Calculated properties

1. C<sub>10</sub>H<sub>20</sub>MgO<sub>12</sub> (P-1): r²SCAN with spin–orbit coupling valence spin splitting 0.00 meV, valence spin splitting coefficient α 0.00 eV Å, conduction spin splitting 0.00 meV, conduction spin splitting coefficient α 0.00 eV Å
2. LiTl3Te2S6 (C2/m): r²SCAN with spin–orbit coupling valence spin splitting 0.00 meV, valence spin splitting coefficient α 0.00 eV Å, conduction spin splitting 0.00 meV, conduction spin splitting coefficient α 0.00 eV Å